DFT results

Ba₂OTe in P4/nmm by PBEsol => lowest ω_opt(Γ) (< 0 if imaginary) 34.51 1/cm, isotropic average of the lattice thermal conductivity tensor at 300 K 2.450 W/(m·K), κ_ph(300 K) perpendicular to the c axis 2.985 W/(m·K), phonon thermal conductivity along the c-axis at 300 K 1.381 W/(m·K), isotropic average of the lattice thermal conductivity tensor at 300 K in the absence of isotopic disorder 2.472 W/(m·K)